DFT results

A neutral nitrogen-on-sulfur antisite (N$_{S}$) in hexagonal SnSc$_{4}$N$_{2}$S (P-6m2) (vs. pure elements, 32 atoms/cell) was studied in DFT (PBEsol), where its defect formation energy equals 1.54 eV.
A neutral Al-on-Co antisite (8-fold site) in TiIr2Co3Al2 (P-4m2) (32-atom cell, from the pure elements) was studied in r2SCAN+rVV10 (remark: doubtful: it includes the strain energy of another functional's geometry), where its defect formation energy equals -1.73 eV.
Within r2SCAN meta-GGA, a neutral Mg vacancy in Mg4IrCu3 (P4/mmm) (32-atom cell, from the pure elements) is found to have a defect formation energy of 1.93 eV.
A neutral Hf vacancy in HfZrAuAg (P4mm) (32-atom cell, from the pure elements) was studied in r2SCAN meta-GGA, where its defect formation energy equals 3.21 eV.
Within HSE06 hybrid DFT, a neutral Nb-on-Zr antisite (next to 3 C and 3 N) in Zr4NbCN4 (R-3m) (30-atom cell, from the pure elements) (remark: doubtful: it includes the strain energy of another functional's geometry) is found to have a defect formation energy of 1.21 eV.
Within r2SCAN meta-GGA, neutral hydrogen at an interstitial site (H$_{i}$) in tetragonal gallium aluminum arsenide GaAl$_{6}$As$_{7}$ (I-4m2) (vs. pure elements, 28 atoms/cell) is found to have a defect formation energy of 2.00 eV.
Within SCAN+rVV10, a neutral native phosphorus interstitial (P$_{i}$) in tetragonal yttrium scandium phosphide Y$_{4}$ScP$_{5}$ (I4/m) (vs. pure elements, 30 atoms/cell) (remark: doubtful: it includes the strain energy of another functional's geometry) is found to have a defect formation energy of 2.53 eV.
The neutral scandium vacancy (V$_{Sc}$) in cubic intermetallic ScTiIrNi (F-43m) (vs. pure elements, 32 atoms/cell) was studied in DFT (PBEsol), where its defect formation energy equals 2.90 eV.
The neutral silicon vacancy (V$_{Si}$) (3-fold site) in monoclinic scandium copper silicide Sc$_{3}$Cu$_{4}$Si$_{4}$ (C2/m) (vs. pure elements, 33 atoms/cell) was studied in r2SCAN meta-GGA, where its defect formation energy equals 2.96 eV.
The neutral oxygen vacancy (V$_{O}$) (next to 2 Ta) in tetragonal strontium tantalum oxide Sr$_{2}$TaO$_{4}$ (I4/mmm) (vs. pure elements, 35 atoms/cell) was studied in DFT (PBEsol), where its defect formation energy equals 5.64 eV.
Within r2SCAN meta-GGA, the neutral carbon vacancy (Vac$_{C}$) (next to 6 V) in trigonal titanium vanadium indium carbide TiVInC (P-3m1) (vs. pure elements, 32 atoms/cell) is found to have a defect formation energy of 2.75 eV.
A neutral Rh vacancy (5-fold site) in Sr2Rh3PdGe4 (P-4m2) (30-atom cell, from the pure elements) was studied in HSE06 hybrid DFT (remark: doubtful: it includes the strain energy of another functional's geometry), where its defect formation energy equals 1.78 eV.